formula & symmetry & system & functional & theoretical Eg [eV] \\
\hline
rhombohedral Ga5In2P5Sb2 & R3m, #160 & 0.5 GPa & HSE06 & 0.4 \\